formula & case & method & remark & result \\
\hline
Ga-Zn-O in the amorphous phase (Ga:Zn at. ratio 1:2) & O atom (of those within 4 Å) whose 1s level changes most at an O vacancy (charge +2) & HSE06 ΔSCF on r2SCAN geometries & not checked against measurements; a learned potential made the glass; without the cell's charged background, about 0.2 eV higher per unit of positive charge; most sites include a lasting rearrangement of the glass & mean O 1s core-level binding-energy shift over 7 sites (relative to the O mean in the defect-free film) 0.55 eV; lowest of 7 site-resolved oxygen 1s binding-energy shifts, with the oxygen mean in the defect-free film taken as zero -0.06 eV; XPS binding-energy shift of O 1s from the oxygen average in the defect-free film (highest value among 7 sites) 1.33 eV \\
Si30B8O72 model of borosilicate glass with four B for every 15 Si & reaction B-O + H2O → B-OH + H-O of one molecule with one B-O bond, for cleavage of one typical 1.36 Å bond between the B under attack (bound to 3 O) and the departing O (bound to 1 B and 1 Si, bond angle 150°) & rev-vdW-DF2 on r2SCAN+rVV10 geometries & the same calculation in r2SCAN+rVV10 missed its lab check on reaction energies; the glass is a bond-switching model & reaction energy relative to the gas-phase molecule and the pristine glass (negative = exothermic) -0.27 eV \\
NH adsorbed on Ru(10-11) & lateral cell area: 0.93 nm² & optB88-vdW//rev-vdW-DF2 & at best metastable in rev-vdW-DF2; lies above a mixture of thinner and denser layers in rev-vdW-DF2 & average formation energy per adsorbate at a coverage of 14.0 nm⁻², relative to gas-phase NH3 and H2 0.08 eV \\
sinoite (Si2N2O) & oxygen divacancy (VO–VO), +1 charge state, S = 1/2, symmetry close to Cs & hybrid DFT (HSE06) & this charge is never the stable one & sum of N atomic spin populations 0.35 electrons; sum of O atomic spin populations 0.02 electrons; sum of Si atomic spin populations 0.63 electrons \\
H + Ba system (two neutral atoms in free space) & lowest-energy state found, with respect to the isolated atoms & scalar-relativistic ωB97M-V & not checked against measurements & V(r = 1.2 Å) 6.540 eV; V(r = 1.3 Å) 3.981 eV; V(r = 1.4 Å) 2.157 eV; V(r = 1.5 Å) 0.834 eV; V(r = 1.6 Å) -0.131 eV; V(r = 1.8 Å) -1.329 eV \\
hydroxylated monoclinic ZrO2(-111) surface (4.5 bridging OH/nm²) & N atom (in C2H7NOZr; bonded to 2 C and Zr, and to Zr of the surface) of the adsorbed product of the step (O)2Zr(NMe2)2* + H2O → (O)2Zr(NMe2)(OH)* + HNMe2 (earlier: Zr(NMe2)4 binds at O-H and loses NMe2 as HNMe2, then the grafted group loses NMe2 as HNMe2 to another O-H), adsorbed at an areal density of 0.75/nm² & HSE06 ΔSCF on r2SCAN+rVV10 geometries & its lab check passed, but had no case like this; the product may have lower forms & N 1s XPS binding energy referred to the vacuum level of the surface before adsorption and calibrated to a single measured peak 402.25 eV \\
aluminum with 3 CH3CH(CH2)CH3 ligands on the Al/Co-terminated CoAl(110) surface & - & optB88-vdW//rev-vdW-DF2 & the same calculation in rev-vdW-DF2 missed its lab check on binding energies; some starts fell apart, so it may be short-lived & harmonic-oscillator adsorption free energy at 10 Pa, 200 °C -0.45 eV; harmonic-oscillator adsorption free energy at 10 Pa, 300 °C -0.13 eV; harmonic-oscillator adsorption free energy at 10 Pa, 400 °C 0.18 eV \\
Sc(C5H5)2Cl* + Al(CH3)2* → Sc(C5H5)2* + Al(CH3)2Cl* on Al3Sc(111) (Al/Sc-terminated) & - & RPBE//rev-vdW-DF2 & this method puts whole depositions too far uphill & energy change of the surface reaction, each species adsorbed on its own 0.52 eV \\